DFT results

When substitutional Ga on Si site 1 (1 Ge and 3 Si neighbors) in layer 4 of the a-Ti0.50(Si,Ge)0.50/Si0.5Ge0.5 interface (sample 3) is calculated with a tunnelling model on r2SCAN (VASP, relaxed), the log₁₀[ρc/(Ω cm²)] is -9.38.